Simulation summary

wurtzite AlN (P63mc), C on N's site next to Li on Al's site, charge 0, spin 1/2, about Cs symmetry, nucleus: Al with 3 N at 1.84 to 2.01 Å, 1 C at 1.90 Å and 2 Al at 2.53 Å, 1.9 Å from the atom with the most spin by HSE (remark: this charge is never the stable one; the isotropic part lacks core polarization) → principal ²⁷Al hyperfine value (smallest in size) -32.7 MHz, principal ²⁷Al hyperfine value (middle in size) -33.4 MHz, principal ²⁷Al hyperfine value (largest in size) -34.9 MHz
α-Al2O3 (R-3c), Ta on Al's site, charge +1, spin 1/2, about C1 symmetry, nucleus: Al with 6 O at 1.82 to 2.01 Å, 2.87 Å from the atom with the most spin by HSE (remark: the isotropic part lacks core polarization) → principal ²⁷Al hyperfine value (smallest in size) 13.9 MHz, principal ²⁷Al hyperfine value (middle in size) 14.4 MHz, principal ²⁷Al hyperfine value (largest in size) 16.0 MHz